First-principles data

BaSrSnGe (Amm2) / DFT-r2SCAN / unit cell dimension a: 4.427 Å / lattice parameter b: 5.098 Å / cell parameter along the c axis: 12.17 Å / density: 5.032 g cm⁻³ / avg. NN distance rNN: 3.137 Å
Ta₂O₅ (ditantalum pentoxide) (Cmmm, No. 65), +0.8% biaxial strain in the (010) plane / DFT-r2SCAN / unit cell dimension a: 3.869 Å / lattice parameter b: 12.97 Å / cell parameter along the c axis: 3.889 Å / density: 7.520 g cm⁻³ / avg. NN distance rNN: 1.940 Å / minimum first-shell coordination distance d_min of Ta: 1.898 Å; vs experimental value: unstrained Ta2O5 (orthorhombic): density 8 g/cm³
SbNbO₄ (Cmc2₁, No. 36), -0.8% biaxial strain in the (001) plane / DFT-HSE06 / unit cell dimension a: 3.882 Å / lattice parameter b: 14.59 Å / cell parameter along the c axis: 5.872 Å / density: 5.567 g cm⁻³ / avg. NN distance rNN: 1.935 Å / minimum first-shell coordination distance d_min of Sb: 1.992 Å; vs experimental value: unstrained SbNbO4 (stibiocolumbite, Pna21): density 5.68 g/cm³
ZrTiPt₂Si₂ (P4̄m2, No. 115), -3% biaxial strain in the (001) plane / DFT-r2SCAN / unit cell dimension a: 4.109 Å / cell parameter along the c axis: 6.209 Å / density: 9.274 g cm⁻³ / avg. NN distance rNN: 2.560 Å / minimum first-shell coordination distance d_min of Pt: 2.528 Å / maximum first-shell bond length around platinum: 2.623 Å
ordered MgSe₀.₅Te₀.₅ (R3̄m, No. 166) / DFT-r2SCAN / unit cell dimension a: 4.037 Å / cell parameter along the c axis: 19.79 Å / density: 4.551 g cm⁻³ / avg. NN distance rNN: 2.825 Å / minimum first-shell coordination distance d_min of Se: 2.793 Å / maximum first-shell bond length around selenium: 2.793 Å
Rh₃Pd₃Zn₃InGa₂ (Cmm2, No. 35), at 4 GPa / DFT-r2SCAN / unit cell dimension a: 4.340 Å / lattice parameter b: 13.03 Å / cell parameter along the c axis: 5.931 Å / density: 10.68 g cm⁻³ / avg. NN distance rNN: 2.578 Å / minimum first-shell coordination distance d_min of Ga: 2.543 Å
Au₂AgZn (Cmmm, No. 65) / DFT-PBEsol / unit cell dimension a: 5.644 Å / lattice parameter b: 7.687 Å / cell parameter along the c axis: 2.987 Å / density: 14.54 g cm⁻³ / avg. NN distance rNN: 2.813 Å
ZrPt₂SSe₅ (P3m1, No. 156) / r2SCAN+D3(BJ) / unit cell dimension a: 3.706 Å / cell parameter along the c axis: 16.56 Å / density: 7.657 g cm⁻³ / avg. NN distance rNN: 2.545 Å